Computed values

PBEsol run on tetragonal yttrium dicarbide, S substitutional on C (S_C), 10% S-doped finished: near-Fermi-level density of states (DOS, window half-width ≈ 0.4 eV) = 0.237 states/eV per atom
N12 run on CaMo2Ge2C (P4/mmm), neutral Ca-on-Mo antisite, 24-atom cell finished: near-Fermi-level density of states (DOS, window half-width ≈ 0.4 eV) = 0.478 states/eV per atom